First-principles data

At the GGA-PBEsol level, ordered Sr<sub>0.5</sub>Ca<sub>0.5</sub>TiO<sub>3</sub> in No. 99 (same cell size and shape as SrPbTi<sub>2</sub>O<sub>6</sub>) (remark: doubtful) shows an electron band mass of 0.62 m₀.
At the LDA level, Mg3Zn5S8 in Pm (-1% biaxial strain in the (100) plane) shows an electron band mass of 0.19 m₀.
At the r²SCAN level, SbAsTa<sub>2</sub>O<sub>8</sub> in No. 1 shows an electron band mass of 1.43 m₀.
According to r²SCAN, ordered Ga<sub>0.4</sub>Al<sub>0.6</sub>P<sub>0.8</sub>As<sub>0.2</sub> in No. 44 (remark: doubtful) has an electron band mass of 0.37 m₀.